DFT results

DFT (r2SCAN) run on CdSiS3 (R-3) finished: enthalpy of formation = -0.6 eV per atom
vdW-DF3-opt1 run on LaTlS2 (R-3m) finished: enthalpy of formation = -1.6 eV per atom
DFT-PBEsol run on ordered SnS0.5Se0.5 (R-3m, No. 166) finished: enthalpy of formation = -0.5 eV per atom
DFT-PBEsol run on PbCo2LaSi (I4mm, No. 107) finished: enthalpy of formation = -0.4 eV per atom
DFT-PBEsol run on SnSi5 (I-4m2) finished: enthalpy of formation = 0.1 eV per atom
DFT-PBEsol run on La2TeH4 (R-3m, No. 166) finished: enthalpy of formation = -0.9 eV per atom
BLYP run on CdSn2Pb2Te5 (P3m1, No. 156) finished: enthalpy of formation = -0.4 eV per atom
DFT-PBEsol run on SnHfCu (P63mc, No. 186) finished: enthalpy of formation = -0.3 eV per atom
MACE-MPA-0 (machine-learned potential) run on Mg2PbSeTe2 (Cm, No. 8) finished: enthalpy of formation = -0.8 eV per atom
rev-vdW-DF2 run on AlNi2Y (P63/mmc, No. 194) finished: enthalpy of formation = -0.6 eV per atom
hybrid DFT (HSE06) run on RhSrP (P63/mmc, No. 194) (remark: doubtful: it includes the strain energy of another functional's geometry) finished: enthalpy of formation = -1.0 eV per atom
SCAN run on WTi4C4 (I4/m, No. 87) (remark: doubtful: it includes the strain energy of another functional's geometry) finished: enthalpy of formation = -0.8 eV per atom
DFT-PBEsol run on Zn2CdMgTeS3 (Cm, No. 8) finished: enthalpy of formation = -0.8 eV per atom
r2SCAN+D3(BJ) run on SnSi5C6 (P-4m2) finished: enthalpy of formation = -0.1 eV per atom
DFT-PBEsol run on CuAuZr (P-6m2, No. 187) finished: enthalpy of formation = -0.4 eV per atom
DFT (r2SCAN) run on GaScAg2Se2Te2 (C2, No. 5) finished: enthalpy of formation = -0.7 eV per atom
optPBE-vdW run on GaCuTi4N2 (P-6m2, No. 187) finished: enthalpy of formation = -1.1 eV per atom
vdW-DF2 run on ZrHfY4P6 (Cmmm, No. 65) finished: enthalpy of formation = -1.5 eV per atom
hybrid DFT (HSE06) run on InCu5Sb (P4/mmm, No. 123) finished: enthalpy of formation = 0.0 eV per atom
mBEEF run on Cd3Zn2S5 (I-4m2) (remark: doubtful: it includes the strain energy of another functional's geometry) finished: enthalpy of formation = -0.8 eV per atom
DFT (r2SCAN) run on Ba2La2Cu2S4TeSe (Amm2) finished: enthalpy of formation = -1.9 eV per atom
DFT (r2SCAN) run on LiIr (P-6m2) finished: enthalpy of formation = -0.2 eV per atom
DFT-PBEsol run on PbCaCl4 (P4/mmm, No. 123) finished: enthalpy of formation = -1.8 eV per atom
r2SCAN+D3(BJ)-ATM run on PdCa3Ba (I4mm, No. 107) finished: enthalpy of formation = -0.3 eV per atom